Task: estimate the HSE result for trigonal C2 Cs1 Pt1 Rb1 (space group P3m1).
Answer: calculated E_g 1.9 eV

Task: estimate the r²SCAN result for zinc-blende calcium oxide.
Answer: E_f -3.0 eV atom⁻¹
In the lab, CaO (lime, Fm-3m) shows a formation enthalpy of -635.09 kJ/mol, or -3.2911 eV/atom (298 K, calorimetry).

Task: estimate the r²SCAN result for cubic C1 Th2 (space group Fd-3m).
Answer: E_f -0.3 eV atom⁻¹

Q: What does optB86b-vdW give for NaNbI2Cl6 (space group P-1)?
A: The mean atomic volume is 30 Å3/atom.

Q: What does r2SCAN+rVV10 give for tetragonal Br2 In1 Na1 (space group P4/mmm)?
A: The E_f is -1.2 eV atom⁻¹.

Task: estimate the vdW-DF3-opt2 result for KTa3S6 (space group P-62m).
Answer: density ρ 5.55 g/cm³, decomposition energy ΔE_d (compound minus competing phases) -11 meV/atom and DOS at E_F 0.46 per eV per atom

Task: estimate the r2SCAN+rVV10 result for tetragonal Bi1 La1 O2 Se1 (space group I4mm).
Answer: density ρ 7.92 g/cm³ and cohesive energy 5.31 eV atom⁻¹

Task: estimate the a constant relaxation time in r2SCAN with spin-orbit coupling result for cubic Br6 Cs2 Sb1 Tl1 (space group Fm-3m) (temperature: 300, doping: 18).
Answer: S (CRTA, n_e = 10¹⁸ cm⁻³, T = 300 K) -276 μV K⁻¹ and S (CRTA, p = 10¹⁸ cm⁻³, T = 300 K) 246 μV K⁻¹

Task: estimate the r²SCAN result for LuBeF5 (space group Pnma).
Answer: E_f -4.0 eV atom⁻¹

Task: estimate the r2SCAN, static, by perturbation theory result for rhombohedral Al1 As2 In1 (space group R3m).
Answer: powder-averaged static SHG coefficient 47.58 pm/V and largest static nonlinear optical coefficient d for parallel polarisations 83.91 pm/V

Q: What does r2SCAN+rVV10 give for Li4Ba3Sb4 (space group Immm)?
A: The mean atomic volume is 29 Å3/atom.

Task: estimate the r²SCAN result for cubic Ga1 Ni2 Zn1 (space group Fm-3m).
Answer: calculated E_g 0.0 eV

Task: estimate the r²SCAN result for trigonal Cd2 Li2 O9 W2 (space group P-3c1).
Answer: mean atomic volume 12 Å3/atom

Task: estimate the r²SCAN result for Sr2CaPbO4 (space group Fmm2).
Answer: density ρ 6.06 g/cm³, decomposition energy ΔE_d (compound minus competing phases) 43 meV/atom and cohesive energy 5.04 eV atom⁻¹

Task: estimate the optB86b-vdW result for orthorhombic F6 N1 O2 P1 (space group Cmmm).
Answer: density ρ 2.66 g/cm³ and decomposition energy ΔE_d (compound minus competing phases) 10 meV/atom

Task: estimate the a learned potential, on a structure that the potential relaxed and DFT didn't result for tetragonal Li2 Mg1 Sn2 (space group I4/mmm).
Answer: volume of the MLFF-optimized structure without DFT optimization 20.11 Å3/atom, E_f (MLIP energy and geometry, not DFT-relaxed) -0.270 eV atom⁻¹ and ML-potential decomposition energy (negative if stable, structure relaxed by the potential and not by DFT) 86 meV/atom